reaction [Cu(H2O)4]⁺ + C5H7NO4²⁻ ⇌ [Cu(C5H7NO4)(H2O)]⁻ + 3 H2O in aqueous solution, ligand, in any protonation state: L-glutamate
functional: ωB97M-V/SMD//B3LYP-D4 with 12 explicit outer waters plus a DLPNO-CCSD(T) correction found without them
remark: the same calculation in ωB97M-V/SMD missed its lab check; the method's mean absolute error on like measurements is 2.3 log units
log10 of the binding constant at 25 °C: 9.8

reaction [Ba(H2O)9]²⁺ + F⁻ ⇌ [BaF(H2O)7]⁺ + 2 H2O in aqueous solution
functional: r2SCAN-D4/SMD//B3LYP-D4 with 12 explicit outer waters
remark: the same calculation in ωB97M-V/SMD missed its lab check; the method's mean absolute error on like measurements is 1.9 log units
log10 of the binding constant at 25 °C: 0.4